DFT results

compound; space group; theory; remark; energy of formation [eV/atom]
NbSnPb2O6; R3m; r²SCAN+rVV10; -; -1.9
NbTaHf2C4; Cmmm; TPSS; doubtful: it includes the strain energy of another functional's geometry; -0.9
BiIn3Sb4O12; P1; DFT-r2SCAN; -; -1.5
ZnSn4Se5; I4; DFT-r2SCAN; doubtful: it includes the strain energy of another functional's geometry; -0.4
MoNb4N5; Amm2; DFT-HSE06; doubtful: it includes the strain energy of another functional's geometry; -1.1
CuIr; Pm-3m; DFT-HSE06; -; 0.4
YCrSi; P4/nmm; revTPSS; "not the ground state; doubtful: it includes the strain energy of another functional's geometry"; -0.4
InCuNiZr; F-43m; rSCAN; -; -0.4
GaZnCo6Si4; P6/mmm; PET-OMat-S (machine-learned potential); -; -0.4
TiPtS3Te; P3m1; r²SCAN+rVV10; -; -0.9
Ga2Cu2Te3S; C2; DFT-PBEsol; -; -0.3
WPt2Ni; I4/mmm; OFR2; -; -0.3